Computed values

| compound | space group | case | functional | remark | surface formation energy [J/m^2] |
|---|---|---|---|---|---|
| Ga3 Pt3 Sc1 | R-3 | (10-11) surface, film thickness 11.0 Å | HISS | doubtful: it includes the strain energy of another functional's geometry | 1.48 |